Within r²SCAN+rVV10, glassy Hf₂₄.₆Ta₄.₇Al₄O₆₆.₈ (remark: a learned potential made the glass) is found to have a material density of 8.625 g/cm^3, a Young's modulus of elasticity of 150 GPa, an average cation coordination number of 6.14, an average distance between bonded atoms of 2.063 Å and a formation energy relative to the pure elements of -3.56 eV/atom.